Calculations on Ga2Cu4PtNi5 [C2/m] with HSE (remark: doubtful: it relaxed to a cell whose proportions differ from the given one's by over 8%) yield an enthalpy of formation of -0.17 eV per atom.
With HSE, we obtain for SnCuZr [P63mc] (+1.5% isotropic strain within the (0001) plane) an average volume per atom of 19.1 A^3/atom.
With GGA-PBEsol, we obtain for BaPdCdGa [R3m] (-1% uniaxial strain along [0001]) an average volume per atom of 25.4 A^3/atom.
With GFN1-xTB (tight binding), we obtain for CuAg3Cl4 [I-42m] (+1.2% isotropic strain within the (100) plane) a lowest zone-center optical phonon frequency (negative if imaginary) of 43.92 1/cm.
With GGA-PBEsol, we obtain for ordered ZnSe0.2Te0.8 [R-3m] an average volume per atom of 21.7 A^3/atom.
Calculations on CdAsO2Cl [P21/m] with SevenNet-0+D3(BJ) (machine-learned potential) yield a G_VRH of 17.03 GPa, a Hill Young's modulus E_H of 45.62 GPa, a ν_H of 0.340, a longitudinal wave speed c_L in a polycrystal of 3.758 km/s, a transverse wave speed c_T in a polycrystalline solid of 1.852 km/s and a Debye temperature from elastic wave velocities of 240.6 K.
With GGA-PBEsol, we obtain for Al6InP4Sb3 [Cm] (remark: doubtful: the gap is so narrow that the bands may be inverted) an electron effective mass of 0.34 m_0.
With r²SCAN, we obtain for SnLiNO [R3m] an electron effective mass of 0.20 m_0.